DFT results

[HISS] Ga₄BP₄Sb, (112̄0) slab, about 8 Å thick, orientation given in the ordered crystal's axes, with arsenic in place of the outermost phosphorus: ionisation energy = 5.25 eV
[r²SCAN+D3(BJ)-ATM] BiBa₄I₅ (Immm, #71), neutral Va_I (4-fold site), calculated in a cell of 30 atoms: total spin magnetic moment of the cell = 1 μ_B, highest spin moment of any atom = 0.041 μ_B
[r²SCAN+D3(BJ)] SnHfS₃Se (P1̄, #2), P_Se, 1 out of 4: substitution energy E_sub = 2.39 eV
[DFT (r2SCAN)] SnZn₄Au₃Ba₂ (C222, #21), Ag_Zn (site 2 of 3), 1 out of 12: cell parameter a = 6.540 Å, unit cell dimension b = 6.557 Å, length of lattice vector c = 10.90 Å, ⟨d⟩ from the doped site to its 4 NNs = 2.790 Å, volumetric strain based on volume per atom = 0.621 %
[SOGGA] Mg5In4Ga (P4/mmm), neutral Mg vacancy (site 3 of 3), 40-atom cell, from the pure elements (remark: doubtful: it includes the strain energy of another functional's geometry): energy of formation = 0.86 eV
[HSE03] Al₂GaAuLa (Imm2, #44), (1 0 0) face, t_film = 4.3 Å: calculated energy band gap = 0.00 eV
[N12] CsCaMnCl6 (C2), (100) surface, 13.8 Å film (remark: doubtful: it includes the strain energy of another functional's geometry): E_surf = 0.08 J/m2
[r²SCAN+SOC] CuAgLa (C2/m, #12), (1 1 0) face, t_film = 7.7 Å (remark: doubtful: it includes the strain energy of another functional's geometry): E_surf = 1.19 J/m2
[DFT (r2SCAN)] Pd₂LaMgGe₂, (101̄0) slab, thickness t ≈ 8 Å (ordered-cell indices): N(E) within ~0.2 eV of EF = 0.495 states/eV per atom
[r²SCAN+D3(BJ)-ATM] Ag₄PdSr (P6̄m2, #187), Pt_Pd, 1 out of 6: N(E) within ~0.4 eV of EF = 0.284 states/eV per atom
[DFT (PBEsol)] AgPdCa₄ (P4/mmm, #123), neutral Va_Pd, calculated in a cell of 24 atoms: N(E) within ~0.4 eV of EF = 0.670 states/eV per atom
[DFT (LDA)] HfZr3Ir4Sn4 (Pm) (remark: doubtful: it includes the strain energy of another functional's geometry): ΔH_mix relative to HfIrSn (Pnma) and ZrIrSn (Pnma) = 0.402 meV per atom
[BEEF-vdW] Zn₂NI (Pnma, #62), (1 0 0) face, t_film = 9.5 Å (remark: doubtful: it includes the strain energy of another functional's geometry): E_surf = 0.53 J/m2
[DFT (PBEsol)] Ge₉Si₅ (Imm2, #44), B_Ge (site 1 of 9), 1 out of 18: calculated width of the largest electronic gap close to EF = 0.204 eV, calculated HOMO-LUMO gap = 0.000 eV
[DFT (PBEsol)] LaAuGe (P-6m2), (11-20) surface, 6.6 Å film: N(E) within ~0.2 eV of EF = 0.603 states/eV per atom
[HSE12s] Pd₃IrSc₂Si₄ (C222, #21), In_Pd (4-fold site), 1 out of 9: N(E) within ~0.4 eV of EF = 0.333 states/eV per atom
[DFT (r2SCAN)] Pd₃PtCa₂Si₄ (C222, #21), Bi_Si (site 3 of 3), 1 out of 12: cell parameter a = 5.907 Å, unit cell dimension b = 5.942 Å, length of lattice vector c = 10.22 Å, ⟨d⟩ from the doped site to its 5 NNs = 2.799 Å, volumetric strain based on volume per atom = 3.187 %
[HISS] Al₅Ni₃Pt₂ (P4/mmm, #123), (1 0 1) face, t_film = 11.6 Å: work function = 4.35 eV
[optB86b-vdW] ZnMgSe₂ (Cm, #8), neutral Va_Se (site 2 of 8), 32-atom cell, μi = μi(pure element) (remark: doubtful: it includes the strain energy of another functional's geometry): energy of formation = 3.57 eV
[HISS] epsilon-tantalum nitride (P6̄2m, #189), Ag_Ta (3-fold site), 11.1% Ag doping: N(E) within ~0.4 eV of EF = 0.172 states/eV per atom
[N12] Zn₄CdSeTe₄ (Cm, #8), Sb_Cd, 1 out of 5 (remark: doubtful: it includes the strain energy of another functional's geometry): substitution energy E_sub = 2.37 eV
[hybrid DFT (HSE06)] alpha-thorium tetrachloride, (1 0 1) face, t_film = 11.5 Å: calculated energy band gap = 5.57 eV
[DFT (r2SCAN)] ThCs₂I₂Br₄ (I4/mmm, #139) (remark: doubtful): hole effective mass (harmonic mean over directions) = 1.293 m0
[OFR2] ZrSc₂Mg₂ (I4/mmm, #139): N(E) within ~0.2 eV of EF = 0.866 states/eV per atom
[SevenNet-0 (machine-learned potential)] Rh₂SrSiAs (I4mm, #107), (1 0 0) face, t_film = 4.1 Å: E_surf = 1.02 J/m2
[hybrid DFT (HSE06)] GaPtSc (Pnma, #62), (0 1 0) face, t_film = 8.7 Å (remark: doubtful: it includes the strain energy of another functional's geometry): E_surf = 1.67 J/m2
[v2-sregTM] Sn₅Te₆ (C2/m, #12), (1 1 0) face, t_film = 18.6 Å: work function = 4.70 eV
[DFT (r2SCAN)] Ti2RhCo5 (I4/mmm): N(E) within ~0.4 eV of EF = 1.143 states/eV per atom
[HSEsol] Pd₆BaGe₄ (P6̄m2, #187), neutral Geᵢ, calculated in a cell of 33 atoms: N(E) within ~0.4 eV of EF = 0.330 states/eV per atom
[GW (G₀W₀@r²SCAN)] Hg₂Sn₄S₃Te₃ (Pm, #6): calculated energy band gap = 0.82 eV
[HSEsol] pyrite-type palladium diselenide, Na_Pd, 1 out of 8: N(E) within ~0.4 eV of EF = 0.409 states/eV per atom
[r²SCAN+D3(BJ)] Nb3Te2 (I4/mmm), P substituting for Te, 1 in 10: substitution energy E_sub = -0.34 eV